DFT results

HBr/ZrN(100), clean surface, coverage 0.73 per nm², reacted: split into Br (on Zr) and H (on Zr), 1 Br-H bond opened
functional: RPBE
remark: the program warned about an electronic state
shortest bond from adsorbate Br to surface Zr: 2.69 Å